Computed values

formula & symmetry & system & functional & change in volume [%] \\
\hline
InScCu2O2Te2 & P4mm & at 15 GPa & DFT-r2SCAN & -14.22 \\